First-principles data

Q: What does DFT (PBEsol) give for a P_As center (site 2 of 3) in tetragonal La2MnCo3As4 [P-4m2, No. 115] (1 in 16) (remark: not the ground state)?
A: The N(E) within ~0.4 eV of E_F is 0.681 states/eV per atom, the spin polarisation of the electronic states near the Fermi level is 0.04 %, the total magnetic moment per cell is 11.72 μB and the largest atomic spin magnetic moment is 2.913 μB.

Q: What does HSE12 give for an As_B (q = 0) center (site 2 of 4) in monoclinic InAl3B4As8 [Cm, No. 8] (48-atom cell)?
A: The N(E) within ~0.4 eV of E_F is 0.039 states/eV per atom.

Task: estimate the rev-vdW-DF2 result for a V_In (q = 0) center (site 4 of 5) in tetragonal Ba2AgIn7 [P-4m2, No. 115] (30-atom cell) (remark: doubtful: a label or description may not fit the structure that was computed).
Answer: N(E) within ~0.4 eV of E_F 0.437 states/eV per atom

Task: estimate the rev-vdW-DF2 result for a neutral Se vacancy (site 2 of 8) in TaTi2SnSe8 [P3m1] (36-atom cell).
Answer: N(E) within ~0.4 eV of E_F 0.399 states/eV per atom

Q: What does DFT (LDA) give for tetragonal TiPt2Al [P4/mmm, No. 123]?
A: The N(E) within ~0.4 eV of E_F is 0.724 states/eV per atom.

Task: estimate the DFT (r2SCAN) result for a Mg_Ti center (site 1 of 3) in trigonal NbTi5C6 [P-3m1, No. 164] (1 in 20).
Answer: N(E) within ~0.4 eV of E_F 0.189 states/eV per atom

Task: estimate the mBEEF result for Ga substituting for Sn in SnSi7 [P21/m] (1 in 8).
Answer: N(E) within ~0.4 eV of E_F 0.107 states/eV per atom

Task: estimate the HSE03 result for a Pt_Ga (q = 0) center in tetragonal Pt4GaSn [P4/mmm, No. 123] (24-atom cell).
Answer: N(E) within ~0.4 eV of E_F 0.406 states/eV per atom

Q: What does hybrid DFT (HSE06) give for a Na_Pt center (site 1 of 2) in D024 TiPt3 [P6_3/mmc, No. 194] (8.33% Na) (remark: doubtful: the average over energy may be far from the value at the Fermi level itself, and can even change the other way)?
A: The N(E) within ~0.4 eV of E_F is 0.294 states/eV per atom.

Q: What does MVS give for an As_N center in tetragonal TaMoN [P4/nmm, No. 129] (6.25% As)?
A: The N(E) within ~0.4 eV of E_F is 0.275 states/eV per atom.

Q: What does DFT (PBEsol) give for Mg substituting for Ag in AgCu4Bi [F-43m] (1 in 4) (remark: doubtful)?
A: The N(E) within ~0.4 eV of E_F is 0.261 states/eV per atom.

Task: estimate the MS-PBEl result for a Hf_Ta center in tetragonal TaWCr2 [P4/mmm, No. 123] (25% Hf).
Answer: N(E) within ~0.4 eV of E_F 0.741 states/eV per atom